First-principles data

Crystal	Case	Theory	Remark	Result
otherwise H-covered 4H-SiC(000-1)	reaction CH3* + H* → CH2* + H2(g) (elimination from an adsorbed fragment; the group's H leaves with the other site's H) at two neighbouring top atoms (C-CH3 and C-H), 0.98 nm² cell	r2SCAN+rVV10	-	zero-point correction to the activation barrier -0.34 eV; zero-point correction to the reaction energy (to the separated products) -0.42 eV
α-cristobalite SiO2(101) with 4.9 single silanols per nm²	reaction O-H* + SiPh(OMe)3 → O-SiPh(OMe)2* + MeOH (first ligand exchange), 1.63 nm² cell	r2SCAN+rVV10	-	ΔZPE‡ (transition state minus adsorbed state) -0.14 eV; ΔZPE of the transition state relative to the separated reactants -0.13 eV; ZPE contribution to the adsorption energy of the precursor state before reaction 0.01 eV; zero-point correction to ΔE_rxn, from the separated reactants to the separated products -0.04 eV
otherwise clean silicon(001)-2×1, strained by −1.5% in-plane	reaction H* + H* → H2(g) (recombinative desorption) at the two atoms of one dimer (Si-H and Si-H), 2.29 nm² slab cell	r2SCAN+rVV10	-	change in activation barrier due to zero-point energy -0.10 eV; ΔE_ZPE of the reaction, with the products at infinite separation -0.16 eV
chlorinated (0001) face of α-phase Al2O3 with surface densities of 5.1 nm⁻² for terminal Cl and 5.1 nm⁻² for μ-OH	etch step *AlCl + *O + HF(g) + HF(g) → *AlCl-F + *O-H + HF(g) (HF splitting its H-F bond over AlCl and O, with a second HF as the proton's relay), periodic slab with a lateral area of 1.37 nm²	r2SCAN+rVV10	the saddle covers only a later part of the step	zero-point correction to the activation barrier (from the start of the path) -0.04 eV; ZPE(TS) − ZPE(separated reactants) 0.16 eV
clean Ge(001)-(2×1) surface	reaction SiH2Cl2(g) → SiHCl2* + H* (dissociative adsorption; SiHCl2 goes to the Ge atom and H to the Si atom) at the two atoms of one dimer (bare Ge and bare Si), 2.56 nm² slab cell	r2SCAN+rVV10	-	ΔZPE‡ (transition state minus adsorbed state) -0.03 eV; ΔZPE of the transition state relative to the separated reactants -0.02 eV; ZPE contribution to the adsorption energy of the precursor state before reaction 0.01 eV; zero-point vibrational energy (ZPVE) correction to the reaction energy of the product relative to the separated reactants 0.01 eV
non-crystalline Si3N4 with areal densities of 4.3 fluorine atoms/nm² and 4.3 NH groups/nm²	etch step (*N)2SiF2 + CHF3(g) → (*N)SiF3 + *N(CHF2) (CHF3 breaking the Si-N back bond; once the site has reacted with 1 HF), at the Si atom initially bonded to two F (1.58, 1.58 Å) and two N (1.72, 1.74 Å), 1.72 Å bond cleaved, 1.16 nm² surface cell	r2SCAN+rVV10	one patch of a glass that a learned potential made; one site of one small amorphous model; the surface is metastable, as it has a lower form	ΔZPE‡ (relative to the adsorbed state) -0.06 eV; ZPE(TS) − ZPE(separated reactants) -0.05 eV; zero-point contribution to the adsorption energy of the reactant 0.01 eV
Cl-covered Si0.75Ge0.25(001)-2×1, strained to the lattice of Si (−1.0%)	reaction SiCl2(g) + Cl* → SiCl3* (insertion in a surface bond) at a surface Si atom, 2.36 nm² cell	r2SCAN+rVV10	one random arrangement of the alloy	ΔZPE‡ (transition state minus adsorbed state) 0.00 eV; ΔZPE of the transition state relative to the separated reactants 0.02 eV; ZPE contribution to the adsorption energy of the precursor state before reaction 0.01 eV; zero-point vibrational energy (ZPVE) correction to the reaction energy of the product relative to the separated reactants 0.06 eV
adsorbate-free amorphous HfO2	etch step *Hf + *OH + HBr(g) → *Hf-Br + H2O(g) (HBr turning OH into H2O; once the site has reacted with 1 HBr), lateral cell area of 1.19 nm²	r2SCAN+rVV10	one patch of a glass that a learned potential made	zero-point energy correction to the activation barrier, relative to the adsorbed state -0.04 eV; zero-point correction to the apparent activation barrier, measured from the separated reactants 0.00 eV; zero-point energy contribution to the adsorption energy prior to reaction 0.05 eV; change in zero-point energy from the separated reactants to the separated products 0.05 eV